r2SCAN run on Al2(CN2)3 (R-3c, #167) finished: compression modulus = 113 GPa
r2SCAN run on SnGe2Si (I-42d, #122) finished: static dielectric constant for point-charge screening = 16.5
PBEsol run on TiMoN2 (Pnma, #62) finished: shear modulus μ = 212 GPa, Young's modulus = 525 GPa
r2SCAN run on Cs6Cu12ScTi2Mo2ReTe8Se12S4 (Pm, #6) finished: formation energy per atom = -0.74 eV atom⁻¹
r2SCAN+rVV10 run on Nb6I13F (Cc) finished: atomic volume = 34.5 Å^3/atom
r2SCAN+rVV10 run on CdSe2 (Pnnm, #58) finished: formation energy per atom = -0.43 eV atom⁻¹
r2SCAN+U run on SrV4O8 (C2/m, #12) finished: calculated density = 3.93 g/cm^3, E_hull (compound itself excluded from the hull) = 86 meV/atom
r2SCAN+rVV10 run on W23Sn3Bi3 (Pma2, #28) finished: calculated energy gap = 0.00 eV
G0W0@r2SCAN, with the vacuum from r2SCAN run on La5O2NS4 (C2/m, #12), (001) surface finished: electron affinity from one-shot GW = 3.54 eV, ionisation energy of the most stable surface (G₀W₀) = 5.93 eV
r2SCAN+rVV10 run on SnSiI8 (P213, #198), (210) surface finished: ionization potential (IP) = 6.60 eV
r2SCAN+rVV10 run on K16Mg15AlTe16SCl15 (P1, #1) finished: calculated energy gap = 3.21 eV
r2SCAN run on Co2Zn3 (P4132, #213) finished: formation energy per atom = -0.07 eV atom⁻¹
RPBE run on RuGa2Al4 (Cmcm, #63), slab: large (remark: −0.31 eV and −0.20 eV on other faces) finished: RPBE ΔΔE_ads (Cl − OH) = -0.02 eV
r2SCAN+U run on polar corundum gallium ferrite finished: weak ferromagnetic magnetization μ_0M = 11.9 mT
r2SCAN run on HfZrC (F-43m) finished: resistivity ρ at 300 K = 23.6 μΩ cm
r2SCAN run on Zn2Ge3O8 (C2/c) finished: compression modulus = 127 GPa